Calculated properties

1. interstitial H in the near-interface region of the SiO2/GaN(1-100) system, site in a-SiO2 at 0.1 Å from interface no. 1, bound to 1 O in the +1 state and to 1 Si in the -1 state: DFT-HSE06 (remark: one site in one model) net spin polarization N↑ − N↓ in charge state -1 0.00 μ_B, shortest interatomic distance from the H atom to a bonded neighbour, Si, charge state -1 1.438 Å, Q(H) from IAO analysis, charge state -1 -0.15 e